- TlNd<sub>3</sub> (Pm-3m): r2SCAN (remark: 4f moments left out) logarithmic derivative of the magnetic moment with respect to volume 3.93, bulk modulus 42.2 GPa
- Cu<sub>4</sub>TiZr (P4/mmm): r2SCAN logarithmic derivative of the magnetic moment with respect to volume 3.75, bulk modulus 141 GPa
- PtFe<sub>2</sub>V (P4/mmm): r2SCAN logarithmic derivative of the magnetic moment with respect to volume 1.05, bulk modulus 181 GPa
- Fe<sub>2</sub>Pr<sub>2</sub>Si<sub>2</sub>C (C2/m): r2SCAN (remark: 4f moments left out) logarithmic derivative of the magnetic moment with respect to volume 1.62, bulk modulus 83.7 GPa
- AgMg<sub>4</sub>Sc (P4/mmm): r2SCAN logarithmic derivative of the magnetic moment with respect to volume 1.20, bulk modulus 49.0 GPa
- Ir<sub>5</sub>Ni (Amm2): r2SCAN logarithmic derivative of the magnetic moment with respect to volume 3.78, bulk modulus 341 GPa
- Co<sub>9</sub>Si<sub>4</sub>B<sub>2</sub> (I-42m): r2SCAN logarithmic derivative of the magnetic moment with respect to volume 1.31, bulk modulus 238 GPa
- RuPd<sub>2</sub>O<sub>6</sub> (P4<sub>2</sub>/mnm): r2SCAN logarithmic derivative of the magnetic moment with respect to volume -0.10, bulk modulus 227 GPa
- YFePd6 (P4/mmm): r2SCAN logarithmic derivative of the magnetic moment with respect to volume 0.06, bulk modulus 156 GPa
- Ti3Fe2Rh (P4/mmm): r2SCAN logarithmic derivative of the magnetic moment with respect to volume 3.69, bulk modulus 156 GPa
- Pt<sub>5</sub>Pd<sub>2</sub>Rh (Fmmm): r2SCAN logarithmic derivative of the magnetic moment with respect to volume 3.03, bulk modulus 237 GPa
- MnSeF (P3m1): r2SCAN+rVV10 logarithmic derivative of the magnetic moment with respect to volume 0.12, bulk modulus 29.6 GPa
- Cu<sub>2</sub>TiZr (Fm-3m): r2SCAN logarithmic derivative of the magnetic moment with respect to volume 0.53, bulk modulus 129 GPa
- PdIrTi<sub>2</sub> (P4/mmm): r2SCAN logarithmic derivative of the magnetic moment with respect to volume 1.13, bulk modulus 196 GPa
- Fe<sub>2</sub>Y<sub>2</sub>Ge<sub>2</sub>C (C2/m): r2SCAN logarithmic derivative of the magnetic moment with respect to volume 1.56, bulk modulus 103 GPa
- MnNiRhPt (Pmmm): r2SCAN logarithmic derivative of the magnetic moment with respect to volume 0.81, bulk modulus 200 GPa